Calculated properties

[r2SCAN] Pb(OH)3 (P1, No. 1): formation energy = -1.1 eV/atom
[r2SCAN+rVV10] cesium potassium tin iodide CsKSnI6 (P3, No. 143): formation energy = -1.0 eV/atom
[r2SCAN] barium titanium oxide BaTiO3 (P4_1, No. 76): formation energy = -3.4 eV/atom [measured: BaTiO3 (P4mm): formation enthalpy -1659.8 kJ/mol (298 K)]
[HSEsol] AgThNSe (P4/nmm, No. 129): formation energy = -1.4 eV/atom
[PBE] Fe-Pd-Cu compound FePdCu (Imm2, No. 44): formation energy = 0.0 eV/atom
[r2SCAN+U] lead nickel oxide PbNiO3 (R-3, No. 148): formation energy = -1.1 eV/atom
[r2SCAN+D4] (Br2)(NH3)2 (R-3m, No. 166): formation energy = -0.3 eV/atom [measured: (Br2)(NH3)2 (solid): formation enthalpy -64.8 kcal/mol (298 K)]
[r2SCAN] thallium gold sulfide TlAuS2 (C2/m, No. 12): formation energy = -0.2 eV/atom